Simulation summary

Crystal, Symmetry, Case, Method, Remark, Result
LaCoGe, #129, -, DFT-r2SCAN, -, modulus of elasticity in shear 35 GPa; Young's modulus E 87 GPa
PtHg, P4/mmm, -, DFT-PBEsol, -, formation energy from the elements 0.0 eV atom⁻¹
KLi2As, #59, "temperature: 300, mass of: Li, mass: 23.0", "Boltzmann equation in r²SCAN, with Li's mass set to 23", -, "off-diagonal share of the phonon thermal conductivity at 300 K from r2SCAN Boltzmann transport with one atomic species assigned a different mass 7.00 %; four-phonon scattering fraction for heat-carrying modes at 300 K from the Boltzmann transport equation with r2SCAN and an altered atomic mass for one element 10.0 %; mean free path Λ50 at which the normalized cumulative κ_lat reaches 0.5 (r²SCAN BTE, one element's mass modified, T = 300 K) 8.7 nm; BTE-calculated LTC along the a axis at 300 K using r2SCAN with one element assigned a different mass 3.19 W m⁻¹ K⁻¹; κL along b at 300 K (r2SCAN, phonon BTE, modified mass for one element) 1.63 W m⁻¹ K⁻¹; c-axis lattice thermal conductivity at 300 K from the Boltzmann transport equation in r2SCAN with the atomic mass of one element altered 1.22 W m⁻¹ K⁻¹"
BaNb3O6, #189, -, DFT-r2SCAN, -, formation energy from the elements -2.8 eV atom⁻¹
Zn2W3O8, #186, -, DFT-HSE06, -, formation energy from the elements -1.8 eV atom⁻¹
Mn3Sb, #63, "double counting: fixed, bands: r2scan, kelvin: 600", r²SCAN+DMFT at 600 K with a fixed double counting, -, relative change in resistivity for a tenfold reduction in the assumed scattering rate 0.00 %; DMFT power factor in the paramagnetic state at 600 K 0.2 μW/(cm K²); paramagnetic DMFT electronic thermal conductivity at 600 K 5.8 W m⁻¹ K⁻¹
(NO)(PF6), Cm, -, HSE06+D3, -, volume 12 Å³/atom
BaTaN2, #129, -, DFT-r2SCAN, -, volume 17 Å³/atom
TiCuSn, #186, start: r²SCAN, G0W0 from r²SCAN, -, "excited-electron lifetime at 2 eV from one-shot GW 2.1 fs; electron λ_inel (2 eV, G₀W₀) 0.6 nm; G0W0 hole lifetime at 2 eV 6.2 fs; hole λ_inel (2 eV, G₀W₀) 2.9 nm; electron λ_inel (5 eV, G₀W₀) 0.7 nm"
Ga9Al3O17, #160, (11-20) surface plane, DFT-r2SCAN, -, surface energy per unit area 1.4 J m⁻²
CdCl2-type MnCl2, -, -, r²SCAN+U+rVV10, -, modulus of elasticity in shear 13 GPa; Young's modulus E 33 GPa
InBi3, #166, temperature: 300, "PET-MAD, anharmonic (SCPH), on a structure that the potential relaxed and DFT didn't", -, "lowest static phonon frequency in the supercell at 300 K (SCPH, machine-learned potential) 12 1/cm; lowest static phonon frequency among unit-cell-doubling modes at 300 K from SCPH using a machine-learning interatomic potential 12 1/cm; anharmonicity measure σ including zero-point motion at 300 K from SCPH with a machine-learned potential 0.46; vibrational free energy F_vib at T = 300 K (SCPH, ML potential) -99.7 meV per atom; temperature above which the structure is dynamically stable by SCPH with a machine-learning interatomic potential 0.0 K; MLIP-based SCPH anharmonicity σ at T = 300 K excluding zero-point fluctuations 0.45"
GdTiMoO6, #19, -, r²SCAN+U, without LO-TO splitting, maximum zone-center phonon frequency (no LO-TO splitting) 829 1/cm
CuSiPS, R3m, -, r²SCAN+rVV10, -, density ρ 3.66 g/cm³; energy above the convex hull of competing phases -6 meV per atom; cohesive energy 4.31 eV atom⁻¹
Sr5Hf2Ta11Fe8Ru4Sb13S5, P-4m2, -, DFT-r2SCAN, -, density ρ 9.17 g/cm³; energy above the convex hull of competing phases 33 meV per atom; cohesive energy 5.31 eV atom⁻¹; total DOS at the Fermi energy 0.03 per eV per atom
GaAs5, #55, carriers: electrons, DFT-HSE06, -, "HSE06 conduction-band effective mass in the light-mass direction 0.20 mₑ; me* (HSE06, heaviest direction) 0.53 mₑ; assured HSE06 electron DOS effective mass 0.48 mₑ; n-type Fermi surface complexity factor Nv*K* from HSE06 2.1; assured electron complexity factor (HSE06) 1.9; HSE06 minimum direct CB1–CB2 splitting near the CBM 0.00 eV"